{"compound": "amorphous SiO₂ with an orthorhombic Hf₀.₅Zr₀.₅O₂(100) overlayer", "system": "Hf atom (bonded to 8 O at 2.04 to 2.66 Å; 4.7 Å from the defect's centre; 0.7 Å into the orthorhombic Hf0.5Zr0.5O2 from the interface) at an O vacancy with added H (charge +3; 1.4 Å into the amorphous SiO2 from the interface) in a stack", "method": "r²SCAN ΔSCF on HSE06 geometries", "remark": "atoms' shifts narrowly missed their lab check; one small model of the interface; the alloy is an ordered stand-in; includes a wider rearrangement of the stack; atoms move off their sites; the passivant doesn't stay bonded at the defect; the frozen core made Hf's shifts 21% too large in test molecules", "ΔEB(Hf 4f) relative to the mean defect-free o-Hf₀.₅Zr₀.₅O₂ line [eV]": 1.34}
{"compound": "rhombohedral LaAlO₃", "system": "Hf–vacancy complex (Hf(Al)–Va(La)), charge -2, atom: Hf with 6 O at 1.97 to 2.07 Å, part of the defect", "method": "r²SCAN ΔSCF", "remark": "such values missed their lab check, which had only other elements; the frozen core may make Hf's shifts 10 to 20% too large", "Hf 4f binding energy minus that of hafnium substituting for aluminum in charge state +1 [eV]": -0.35, "Hf 4f initial-state CLS vs. Hf_Al (q = +1) [eV]": -0.37, "final-state screening term in ΔEB(Hf 4f) relative to Hf_Al(q = +1) [eV]": 0.02}
{"compound": "HfO₂ (monoclinic, (001) orientation) on SiO₂ (amorphous)", "system": "Hf atom (bonded to 6 O at 2.05 to 2.32 Å and 1 Si at 2.82 Å; 1.9 Å from the defect's centre; 1.0 Å into the monoclinic HfO2 from the interface) at an O vacancy (charge 0; 0.6 Å into the amorphous SiO2 from the interface) in a stack", "method": "HSE06 ΔSCF", "remark": "atoms' shifts narrowly missed their lab check; one small model of the interface; the frozen core made Hf's shifts 21% too large in test molecules", "ΔEB(Hf 4f) relative to the average inside defect-free monoclinic HfO₂ [eV]": 0.30}
{"compound": "Hf₀.₅Zr₀.₅O₂/SiO₂/(001) Si heterostructure", "system": "Hf atom (bonded to 1 H at 1.82 Å and 5 O at 1.95 to 2.69 Å; bonded to the added H; 2.6 Å into the amorphous Hf0.5Zr0.5O2 from the SiO2/Hf0.5Zr0.5O2 interface nearest the channel's lower face) at interstitial H (charge -1; 1.6 Å into the amorphous Hf0.5Zr0.5O2 from the SiO2/Hf0.5Zr0.5O2 interface nearest the channel's lower face) in a stack", "method": "r²SCAN ΔSCF on HSE06 geometries", "remark": "atoms' shifts narrowly missed their lab check; one small model of the interface; includes a wider rearrangement of the stack; a final state kept from drawing electrons into an empty level; the frozen core made Hf's shifts 21% too large in test molecules", "Hf 4f binding energy shift relative to the average inside the defect-free amorphous Hf₀.₅Zr₀.₅O₂ [eV]": -0.62}
{"compound": "amorphous HfO₂/amorphous Al₂O₃ heterostructure", "system": "Hf atom (bonded to 6 O at 1.95 to 2.29 Å; 2.4 Å from the defect's centre; 3.5 Å into the amorphous HfO2 from the interface) at an O vacancy (charge +2; 5.1 Å into the amorphous HfO2 from the interface) in a stack", "method": "HSE06 ΔSCF", "remark": "atoms' shifts narrowly missed their lab check; one small model of the interface; includes a wider rearrangement of the stack; the frozen core made Hf's shifts 21% too large in test molecules", "Hf 4f core-level shift relative to the same atom in the defect-free structure [eV]": 0.50}
{"compound": "HfO₂/SiO₂/(110) Si heterostructure", "system": "Hf atom (bonded to 6 O at 1.94 to 2.70 Å; 2.3 Å from the defect's centre; 1.4 Å into the amorphous HfO2 from the SiO2/HfO2 interface nearest the channel's upper face) at an O vacancy (charge +2; 0.6 Å into the amorphous SiO2 from the SiO2/HfO2 interface nearest the channel's upper face) in a stack", "method": "r²SCAN ΔSCF on HSE06 geometries", "remark": "atoms' shifts narrowly missed their lab check; one small model of the interface; includes a wider rearrangement of the stack; a final state kept from drawing electrons into an empty level; the frozen core made Hf's shifts 21% too large in test molecules", "Hf 4f binding energy shift relative to the average inside the defect-free amorphous HfO₂ [eV]": 1.02}
{"compound": "cubic Y₂O₃", "system": "Al–Hf complex (Al(Y)–Hf(Y)), charge -1, on the Y site with 6 O at 2.25 to 2.33 Å and the Y site with 6 O at 2.28 Å, atom: Hf with 6 O at 1.97 to 2.21 Å, part of the defect", "method": "HSE06 ΔSCF on r²SCAN geometries", "remark": "such values missed their lab check, which had only other elements; the frozen core may make Hf's shifts 10 to 20% too large", "Hf 4f binding energy minus that of hafnium substituting for yttrium in charge state +1 [eV]": -1.09}
{"compound": "monoclinic HfO2(010) between Mo(110) electrodes with 5.6 more O per nm²", "system": "Hf atom (bonded to 7 O at 1.98 to 2.31 Å; bonded to the added O; 2.7 Å into the monoclinic HfO2(010) from the electrode's outer plane) at interstitial O (1.5 Å outside the electrode's outer plane) in a stack", "method": "r²SCAN ΔSCF", "remark": "atoms' shifts narrowly missed their lab check; one small model of the interface; without the defect, a final state screened by an electron from the metal, up to 1 eV under the poorly screened one; the frozen core made Hf's shifts 21% too large in test molecules", "Hf 4f core-level shift relative to the same atom in the defect-free structure [eV]": 0.01}
{"compound": "orthorhombic Hf0.5Zr0.5O2 between W(001) electrodes", "system": "Hf atom (bonded to 4 O at 2.08 to 2.29 Å and 2 W at 3.04 to 3.12 Å; 2.2 Å from the defect's centre; 2.4 Å into the orthorhombic Hf0.5Zr0.5O2 from the electrode's outer plane that the polarization points towards) at an O vacancy (2.0 Å into the orthorhombic Hf0.5Zr0.5O2 from the electrode's outer plane that the polarization points towards) in a stack", "method": "PBEsol ΔSCF on r²SCAN geometries", "remark": "atoms' shifts narrowly missed their lab check; one small model of the interface; without the defect, a final state screened by an electron from the metal, up to 1 eV under the poorly screened one; a final state screened by an electron from the metal, up to 1 eV under the poorly screened one; the frozen core made Hf's shifts 21% too large in test molecules", "Hf 4f core-level shift relative to the same atom in the defect-free structure [eV]": -0.40, "initial-state contribution to the Hf 4f core-level shift relative to the same atom without the defect [eV]": -0.12, "final-state term of ΔEB(Hf 4f) relative to the same atom in the defect-free model [eV]": -0.28}
{"compound": "hexagonal La₂O₃", "system": "Hf–H complex (Hf(La)–Hᵢ), charge +2, on the O site with 4 La at 2.37 to 2.45 Å, atom: Hf with 5 O at 2.01 to 2.12 Å and 1 H at 2.51 Å, part of the defect", "method": "HSE06 ΔSCF on r²SCAN geometries", "remark": "such values missed their lab check, which had only other elements; the frozen core may make Hf's shifts 10 to 20% too large", "Hf 4f binding energy minus that of hafnium substituting for lanthanum in charge state +1 [eV]": 0.00}
{"compound": "monoclinic HfO₂(010) between platinum(111) electrodes", "system": "Hf atom (bonded to 7 O at 2.08 to 2.22 Å; 1.9 Å from the defect's centre; 5.1 Å into the monoclinic HfO2(010) from the electrode's outer plane) at an O vacancy (4.1 Å into the monoclinic HfO2(010) from the electrode's outer plane) in a stack", "method": "PBEsol ΔSCF on r²SCAN geometries", "remark": "atoms' shifts narrowly missed their lab check; one small model of the interface; atoms move off their sites; the defect has rebonded away from its first site; the frozen core made Hf's shifts 21% too large in test molecules", "Hf 4f core-level shift relative to the same atom in the defect-free structure [eV]": 0.35, "initial-state contribution to the Hf 4f core-level shift relative to the same atom without the defect [eV]": 0.46, "final-state term of ΔEB(Hf 4f) relative to the same atom in the defect-free model [eV]": -0.11}
{"compound": "amorphous HfO₂/amorphous In₃GaZn₂O₈ heterostructure", "system": "Hf atom (bonded to 6 O at 2.00 to 2.27 Å; 3.1 Å from the defect's centre; 4.4 Å into the amorphous HfO2 from the interface) at an O vacancy (charge +2; 5.5 Å into the amorphous HfO2 from the interface) in a stack", "method": "r²SCAN ΔSCF on HSE06 geometries", "remark": "atoms' shifts narrowly missed their lab check; one small model of the interface; includes a wider rearrangement of the stack; atoms move off their sites; the frozen core made Hf's shifts 21% too large in test molecules; not converged with the cell's size", "Hf 4f binding energy shift relative to the average inside the defect-free amorphous HfO₂ [eV]": 0.46}
{"compound": "w-AlN", "system": "Hf–vacancy complex (Hf(Al)–Va(Al)), charge -2, atom: Hf with 5 N at 1.93 to 2.49 Å, part of the defect", "method": "HSE06 ΔSCF on r²SCAN geometries", "remark": "such values missed their lab check, which had only other elements; the frozen core may make Hf's shifts 10 to 20% too large", "Hf 4f binding energy minus that of hafnium substituting for aluminum in charge state +1 [eV]": -1.79}
{"compound": "orthorhombic Hf₀.₅Zr₀.₅O₂ thin film between (111)-oriented TiN electrodes, with 5.6 additional oxygen atoms per square nanometer", "system": "Hf atom (bonded to 6 O at 2.00 to 2.34 Å and 1 Cl at 2.62 Å; bonded to the added Cl; 2.9 Å into the orthorhombic Hf0.5Zr0.5O2 from the electrode's outer plane that the polarization points towards) at interstitial Cl (1.5 Å into the orthorhombic Hf0.5Zr0.5O2 from the electrode's outer plane that the polarization points towards) in a stack", "method": "r²SCAN ΔSCF", "remark": "atoms' shifts narrowly missed their lab check; one small model of the interface; the oxide has a head-to-head domain wall; includes a wider rearrangement of the stack; atoms move off their sites; without the defect, a final state screened by an electron from the metal, up to 1 eV under the poorly screened one; a final state screened by an electron from the metal, up to 1 eV under the poorly screened one; the frozen core made Hf's shifts 21% too large in test molecules", "Hf 4f core-level shift relative to the same atom in the defect-free structure [eV]": -0.06}
{"compound": "monoclinic HfO2", "space_group": "P21/c", "system": "F on O's site next to Sc on Hf's site, charge 0, on the O site with 3 Hf at 2.04 to 2.14 Å, atom: Hf with 6 O at 2.03 to 2.22 Å and 1 F at 2.13 Å, 2.1 Å from the defect", "method": "r²SCAN ΔSCF", "remark": "such values missed their lab check, which had only other elements; the frozen core may make Hf's shifts 10 to 20% too large", "Hf 4f binding energy shift with respect to the pristine bulk [eV]": 0.29, "Hf 4f BE shift due to initial-state effects, relative to the perfect lattice [eV]": 0.26, "core-hole screening component of the hafnium 4f XPS chemical shift vs. the defect-free crystal [eV]": 0.03}
{"compound": "ordered Hf₀.₅Zr₀.₅O₂", "space_group": "No. 7", "system": "La–vacancy complex (La(Zr)–Va(O)), polar orthorhombic phase, Hf and Zr in alternate (001) planes, charge -3, on the O site with 2 Zr at 2.04 to 2.16 Å and 1 Hf at 2.13 Å, atom: Hf with 6 O at 2.05 to 2.51 Å, 2.0 Å from the defect", "method": "r²SCAN ΔSCF", "remark": "such values missed their lab check, which had only other elements; the frozen core may make Hf's shifts 10 to 20% too large", "Hf 4f binding energy shift with respect to the pristine bulk [eV]": -1.69, "Hf 4f BE shift due to initial-state effects, relative to the perfect lattice [eV]": -0.84, "core-hole screening component of the hafnium 4f XPS chemical shift vs. the defect-free crystal [eV]": -0.85}
{"compound": "corundum (Al₂O₃)", "system": "C–Hf complex (C(O)–Hf(Al)), charge +1, atom: Hf with 5 O at 1.97 to 2.20 Å and 1 C at 2.17 Å, part of the defect", "method": "PBEsol ΔSCF on r²SCAN geometries", "remark": "such values missed their lab check, which had only other elements; the frozen core may make Hf's shifts 10 to 20% too large", "Hf 4f binding energy minus that of hafnium substituting for aluminum in charge state +1 [eV]": -0.85}
{"compound": "amorphous HfO₂ film on a monolayer of WS₂", "system": "Hf atom (bonded to 7 O at 2.01 to 2.39 Å; 2.9 Å from the defect's centre; 2.5 Å into the amorphous HfO2 from the interface) at interstitial H (charge +1; 0.5 Å into the amorphous HfO2 from the interface) in a stack", "method": "PBEsol ΔSCF on HSE06+D3(BJ) geometries", "remark": "atoms' shifts narrowly missed their lab check; one small model of the interface; the frozen core made Hf's shifts 21% too large in test molecules", "Hf 4f binding energy shift relative to the average inside the defect-free amorphous HfO₂ [eV]": 0.40, "Hf 4f initial-state shift with respect to the average binding energy in the interior of the amorphous HfO₂ without the defect [eV]": 0.37, "core-hole screening part of the hafnium 4f XPS peak shift from the mean position inside the defect-free amorphous HfO₂ layer [eV]": 0.03}
{"compound": "amorphous HfO2 between Ti3AlC(001) electrodes", "system": "Hf atom (bonded to 6 O at 2.03 to 2.29 Å and 1 Al at 3.33 Å; 4.0 Å from the defect's centre; 2.8 Å into the amorphous HfO2 from the electrode's outer plane) at C on O's site (0.4 Å outside the electrode's outer plane) in a stack", "method": "PBEsol ΔSCF on r²SCAN geometries", "remark": "atoms' shifts narrowly missed their lab check; one small model of the interface; includes a wider rearrangement of the stack; atoms move off their sites; the stack's own moments are left out; without the defect, a final state screened by an electron from the metal, up to 1 eV under the poorly screened one; a final state screened by an electron from the metal, up to 1 eV under the poorly screened one; the frozen core made Hf's shifts 21% too large in test molecules", "Hf 4f core-level shift relative to the same atom in the defect-free structure [eV]": -0.43, "initial-state contribution to the Hf 4f core-level shift relative to the same atom without the defect [eV]": -0.07, "final-state term of ΔEB(Hf 4f) relative to the same atom in the defect-free model [eV]": -0.36}
{"compound": "(010)-oriented monoclinic HfO₂ between two (001)-oriented TiN electrodes", "system": "Hf atom (bonded to 6 O at 1.97 to 2.48 Å and 1 N at 2.54 Å; bonded to the added O; 2.6 Å into the monoclinic HfO2(010) from the electrode's outer plane) at interstitial O (4.1 Å into the monoclinic HfO2(010) from the electrode's outer plane) in a stack", "method": "r²SCAN ΔSCF", "remark": "atoms' shifts narrowly missed their lab check; one small model of the interface; the stack has a lower, rebuilt form; includes a wider rearrangement of the stack; atoms move off their sites; without the defect, a final state screened by an electron from the metal, up to 1 eV under the poorly screened one; a final state screened by an electron from the metal, up to 1 eV under the poorly screened one; the frozen core made Hf's shifts 21% too large in test molecules", "Hf 4f core-level shift relative to the same atom in the defect-free structure [eV]": 0.60}
{"compound": "amorphous HfO₂ film on a monolayer of WSe₂", "system": "Hf atom (bonded to 1 H at 1.87 Å and 6 O at 2.03 to 2.51 Å; bonded to the added H; 2.7 Å into the amorphous HfO2 from the interface) at interstitial H (charge -1; 1.2 Å into the amorphous HfO2 from the interface) in a stack", "method": "HSE06 ΔSCF on HSE06+D3(BJ) geometries", "remark": "atoms' shifts narrowly missed their lab check; one small model of the interface; the frozen core made Hf's shifts 21% too large in test molecules", "Hf 4f core-level shift relative to the same atom in the defect-free structure [eV]": -1.08}
{"compound": "amorphous HfO₂ film on a monolayer of MoS₂", "system": "Hf atom (bonded to 6 O at 2.07 to 2.21 Å; 2.1 Å from the defect's centre; 5.3 Å into the amorphous HfO2 from the interface) at an O vacancy (charge 0; 5.1 Å into the amorphous HfO2 from the interface) in a stack", "method": "PBEsol ΔSCF on HSE06+D3(BJ) geometries", "remark": "atoms' shifts narrowly missed their lab check; one small model of the interface; the frozen core made Hf's shifts 21% too large in test molecules", "Hf 4f core-level shift relative to the same atom in the defect-free structure [eV]": -0.59, "initial-state contribution to the Hf 4f core-level shift relative to the same atom without the defect [eV]": -0.20, "final-state term of ΔEB(Hf 4f) relative to the same atom in the defect-free model [eV]": -0.39}
{"compound": "β-Si₃N₄", "system": "Hf–Hf complex (Hf(Si)–Hf(Si)), charge -2, atom: Hf with 5 N at 1.99 to 2.90 Å, part of the defect", "method": "HSE06 ΔSCF on r²SCAN geometries", "remark": "such values missed their lab check, which had only other elements; the frozen core may make Hf's shifts 10 to 20% too large", "Hf 4f binding energy minus that of hafnium substituting for silicon in charge state 0 [eV]": -2.10}